Calculated properties

r2SCAN+rVV10 run on TaWTe4 [Cm] finished: formation enthalpy = -0.26 eV per atom
r2SCAN+rVV10 run on AgCuIn2Te4(0 0 1) surface [I-4], a half layer of Te termination above AgIn, from the bulk band edges finished: conduction band minimum below the vacuum level = 4.08 eV
r2SCAN+U run on Sr6Ni5O15(10-11) surface [R32], O termination above SrO and, on the other side, O termination above SrNi finished: surface energy averaged over both terminations = 1.08 J/m^2, depth of empty surface states below the conduction band minimum = 0.21 eV, average isotropic surface stress (positive = tensile) = 0.7 N/m
HSE06 run on wolframite InNbO4, In-on-Nb antisite defect finished: emission linewidth at room temperature for electron capture by the -1 charge state = 0.67 eV
r2SCAN run on ZrSiO4(1 1 0) surface [I41/amd], 2 O termination above ZrSi finished: outward displacement of the outermost O atoms relative to the slab centre = 0.07 Å
r2SCAN with HSE06 band edges run on 8H-ZnS, In atom occupying a Zn lattice site, Wyckoff position 2b at (1/3, 2/3, 0.75) (remark: further charges may be stable) finished: unpaired-spin count for q = +1 = 0.00, unpaired-spin count for q = 0 = 1
r2SCAN run on CaIr2Si2(1 0 1) surface [I4/mmm], a half layer of Ca termination above Ir finished: γ_surf = 1.98 J/m^2
r2SCAN+rVV10 with HSE06 band edges run on C17H16N2 [P-1], C vacancy, site 2i at 0.15 0.85 0.67 finished: unpaired-spin count for q = 0 = 0.00, unpaired-spin count for q = -1 = 1